| crystal | space group | method | direction-averaged hole mass mh (harmonic mean) [m₀] |
|---|---|---|---|
| KScZr2O6 | Amm2 | revTPSS | 1.796 |
| CsGaSeTe | Fmmm | mBJ | 0.719 |